Within DFT-HSE06, AsPS4 (space group Cc, monoclinic) is found to have a computed least direct gap of 3.59 eV.